DFT results

We ran r²SCAN on SrMg3Sn2 (C2/m, no. 12) and found that its bulk modulus B0 is 39 GPa.
When Nb2CoIrSn2 (Pm, no. 6) is calculated with r²SCAN, the bulk modulus B0 is 176 GPa.
When AgZnIn4 (P4/mmm) is calculated with r²SCAN, the bulk modulus B0 is 53 GPa.
When Ca2Sn3O8 (C2/m) is calculated with r²SCAN, the bulk modulus B0 is 122 GPa.
Measurements on Fe3Al (Fm-3m) find a bulk modulus of 136 GPa (298 K, isothermal). We ran r²SCAN on triiron aluminide (P4/mmm, no. 123) and found that its bulk modulus B0 is 151 GPa.
When TiNiRhIn (I-4m2, no. 119) is calculated with r²SCAN, the bulk modulus B0 is 177 GPa.
When Fe2Pd8In (C2/m, no. 12) is calculated with r²SCAN, the bulk modulus B0 is 169 GPa.
We ran r²SCAN on Ca2CuN (Cmcm, no. 63) and found that its bulk modulus B0 is 55 GPa.
We ran r²SCAN on Ba5Al6 (P-6m2, no. 187) and found that its bulk modulus B0 is 29 GPa.
When AuInO2 (R-3m, no. 166) is calculated with r²SCAN, the bulk modulus B0 is 140 GPa.
We ran r2SCAN+rVV10 on Ba3Ga2Sb4 (C2/c) and found that its bulk modulus B0 is 35 GPa.
We ran r²SCAN on Hf3NbC2N2 (R-3m, no. 166) and found that its bulk modulus B0 is 272 GPa.
When FeCoIrAl (F-43m, no. 216) is calculated with r²SCAN, the bulk modulus B0 is 220 GPa.
We ran r²SCAN on YRh7 (Fm-3m, no. 225) and found that its bulk modulus B0 is 224 GPa.
When Y2Pd4AlSi3 (P-4m2, no. 115) is calculated with r²SCAN, the bulk modulus B0 is 138 GPa.
We ran r²SCAN on monoclinic zinc molybdate and found that its bulk modulus B0 is 148 GPa.
We ran r²SCAN on TiV2Mo5 (I4/mmm) and found that its bulk modulus B0 is 235 GPa.
When TlSrPS4 (Pnma, no. 62) is calculated with r2SCAN+rVV10, the bulk modulus B0 is 28 GPa.
When Y2Ni3IrAs4 (P-4m2, no. 115) is calculated with r²SCAN, the bulk modulus B0 is 142 GPa.
When BaP2TeO8 (C2/m, no. 12) is calculated with r²SCAN, the bulk modulus B0 is 56 GPa.
When LaAg2Al5 (Immm, no. 71) is calculated with r²SCAN, the bulk modulus B0 is 87 GPa.
We ran r²SCAN on VMo2Al (Ama2, no. 40) and found that its bulk modulus B0 is 217 GPa.
When ZrNiCuSi2 (I-4m2, no. 119) is calculated with r²SCAN, the bulk modulus B0 is 171 GPa.
When YNi2As2 (I4/mmm) is calculated with r²SCAN, the bulk modulus B0 is 126 GPa.